Crystal  Space group  Functional  Shear modulus [GPa]  Young's modulus (Y) [GPa]
In2TiSe5  P-1  r2SCAN+rVV10  20  52
MoNS  R-3m  r2SCAN+rVV10  63  152
Cu2CdTiS4  Pc  r2SCAN  21  57
ZnInNS  R3m  r2SCAN+rVV10  40  108
Ni3Be2Zn  P-3m1  r2SCAN  56  151
Ba16Ga8TaNb7O48  I4mm  r2SCAN  90  230
CsTaWO6  Ima2  r2SCAN  71  175
ordered Cd0.25Zn0.75Se  I-42m  r2SCAN+rVV10  25  66